DFT results

reaction Rh(EtCp)(cod)* → Rh(cyclo[C(CHCH3)CHCHCHCH])(cod)* + H* on Rh(211) precovered with 7.3 CO per nm², 1.78 nm² cell, cod: 1,5-cyclooctadiene
functional: harmonic transition-state theory on r²SCAN+rVV10//rev-vdW-DF2
remark: the same calculation in rev-vdW-DF2 missed its lab check on clean surfaces' barriers; the barrier may be too high, as the path starts above the reactants' lowest state; the slab's lower magnetic state isn't used; may be too fast, as any rise to the separated fragments isn't counted
log10 k_fwd (s⁻¹) at 200 °C: 2.6
log10 k_fwd (s⁻¹) at 300 °C: 4.2
log10 k_fwd (s⁻¹) at 400 °C: 5.4
log10(sr) at 300 °C, with sr the reactive sticking coefficient without blocking by the layer: 0.0

O loss from HCO* to give CH* and O* on the Si-terminated (210) facet of HfSi (axis convention b < c < a)
functional: harmonic transition-state theory on RPBE//rev-vdW-DF2
log10 k_fwd (s⁻¹) at 200 °C: 4.3
log10 k_fwd (s⁻¹) at 300 °C: 5.8
log10 k_fwd (s⁻¹) at 400 °C: 6.9
300 °C reverse rate constant per site at unit coverages, log10(k/s⁻¹): -6.8